DFT results

| Formula | Symmetry | Theory | Remark | Electron effective mass [m_e] |
|---|---|---|---|---|
| ordered Cs$_2$Rb$_2$Zn$_{0.5}$Hg$_{0.5}$Bi$_2$ | C2/m, monoclinic | r²SCAN+SOC | - | 0.24 |
| Cs$_2$CdPbO$_4$ | P2/m, monoclinic | PBEsol | - | 0.33 |
| CsRb3Pb4Br12 | Im-3m | mTASK | - | 0.25 |
| RbK2P | Fm-3m | HISS | - | 0.19 |
| ordered Cs$_{0.5}$Rb$_{0.5}$LaO$_2$ | P-6m2, hexagonal | PBEsol | - | 0.63 |
| ordered LiGaSe$_{0.5}$Te$_{1.5}$ | C2, monoclinic | PBEsol | doubtful | 0.22 |
| AgAu$_3$O$_6$ | P1, triclinic | r²SCAN | - | 1.26 |
| In3GaP3Sb | Amm2 | r²SCAN | - | 0.06 |